Simulation summary

compound  symmetry  system  theory  remark  result
Ag$_{4}$Al$_{3}$ intermetallic  I4/mmm, no. 139  (101)-oriented surface, 8.5 Å film  r²SCAN+D4  -  average DOS within approximately ±0.2 eV of the Fermi level 0.331 states/eV per atom
YPdGe2  Cmcm  (001) surface, 6.4 Å film  mBEEF  doubtful: it includes the strain energy of another functional's geometry  specific surface energy 1.05 J m-2